DFT results

In-Ga-Zn oxide (amorphous, 2:3:1 metal atomic ratio), O atom (bonded to 3 In and 1 Zn; 3.15 Å from the defect) at an O vacancy holding one H (charge +1; as H on metal; the missing O was bonded to 2 In and 2 Ga; nearest metals In at 2.1 Å, Ga at 2.2 Å, Ga at 2.4 Å, In at 2.5 Å and Zn at 2.9 Å) / HSE06 on r2SCAN geometries (remark: such values missed their lab check; a learned potential made the glass) / ¹⁷O quadrupole coupling constant (C_Q) -2.86 MHz
In-Ga-Zn oxide (amorphous, 3:2:1 metal atomic ratio), O atom (bonded to 1 In, 1 Ga and 2 Zn; 3.33 Å from the defect) at an O vacancy with one H 6.8 Å away (charge +1; as H on metal; the missing O was bonded to 2 In, 1 Ga and 1 Zn; the metals nearest to the vacant site are Zn at 1.9 Å, In at 1.9 Å, Ga at 2.3 Å, In at 2.5 Å and In at 3.4 Å) / LAK on r2SCAN geometries (remark: such values missed their lab check; a learned potential made the glass; includes a lasting rearrangement of the glass) / ¹⁷O quadrupole coupling constant (C_Q) 1.90 MHz
Ga2O3 (amorphous), O atom (bonded to 3 Ga; 2.70 Å from the defect) at interstitial H (charge -1; as a hydroxyl; nearest metals Ga at 2.4 Å, Ga at 2.5 Å, Ga at 2.7 Å, Ga at 3.3 Å and Ga at 3.3 Å) / HSE06 on r2SCAN geometries (remark: such values missed their lab check; a learned potential made the glass; metals trap two of the electrons; includes a lasting rearrangement of the glass) / ¹⁷O quadrupole coupling constant (C_Q) 6.27 MHz
amorphous In-Ga oxide (In:Ga = 1:5), O atom (bonded to 3 Ga; 3.25 Å from the defect) at an O vacancy (charge 0; the missing O was bonded to 1 In and 2 Ga; nearest metals Ga at 1.4 Å, In at 2.0 Å, Ga at 2.7 Å, Ga at 2.9 Å and Ga at 3.3 Å) / LAK on r2SCAN geometries (remark: such values missed their lab check; a learned potential made the glass) / ¹⁷O quadrupole coupling constant (C_Q) 5.69 MHz
amorphous ternary oxide containing indium and zinc in a mole ratio of 2 to 1, O atom (bonded to 1 In and 2 Zn at 1.87 to 2.05 Å), quenched structure 6, no defects / LAK on r2SCAN geometries (remark: such values missed their lab check; a learned potential made the glass) / ¹⁷O quadrupole coupling constant (C_Q) -4.28 MHz
amorphous ternary oxide containing indium and gallium in a mole ratio of 2 to 1, O atom (bonded to 1 In and 2 Ga at 1.86 to 2.15 Å) (the higher in coupling of 2 such), quenched structure 4, no defects / r2SCAN with semicore states (remark: such values missed their lab check; a learned potential made the glass) / ¹⁷O quadrupole coupling constant (C_Q) 6.29 MHz
amorphous In-Ga-Zn oxide (In:Ga:Zn = 1:4:1), O atom (bonded to 2 In and 2 Zn; to 2 In and 1 Zn without the defect; 2.82 Å from the defect) at interstitial H (charge -1; as a hydroxyl; nearest metals Zn at 2.4 Å, Ga at 2.5 Å, Zn at 2.6 Å, Ga at 2.6 Å and In at 3.1 Å) / r²SCAN (remark: such values missed their lab check; a learned potential made the glass; metals trap two of the electrons, and in HSE06 such forms are almost never as stable as charge +1; includes a lasting rearrangement of the glass) / ¹⁷O quadrupole coupling constant (C_Q) 3.54 MHz / asymmetry parameter η of the electric field gradient tensor 0.54
amorphous Ga-Zn oxide (Ga:Zn = 1:1), O atom (bonded to 2 Ga and 2 Zn; 2.36 Å from the defect) at an O vacancy (charge +2; the missing O was bonded to 1 Ga and 2 Zn; nearest metals Zn at 1.9 Å, Ga at 2.4 Å, Zn at 2.4 Å, Ga at 2.7 Å and Zn at 2.8 Å) / HSE06 on r2SCAN geometries (remark: such values missed their lab check; a learned potential made the glass) / ¹⁷O quadrupole coupling constant (C_Q) -3.00 MHz